DFT results

Calculations on Ir on the Ga site in GaAs (gallium arsenide) (net spin 2 μB at charge 0 and 3 μB at charge -1) with r2SCAN + one-dimensional multiphonon theory with HSE06 coupling (remark: the spin is unsure; the carrier changes its orbital on the way; from an extrapolated curve; other routes probably dominate; such values missed their lab check badly, and real capture can be far faster) yield a direct multiphonon hole capture cross-section at 300 K, charge state -1 of 6e-23 cm².